First-principles data

* orthorhombic V₄AlSn [Cmmm, No. 65]: r2SCAN atomic volume 15 Å3/atom
* trigonal SbS [P-3m1, No. 164]: vdW-DF-cx atomic volume 25 Å3/atom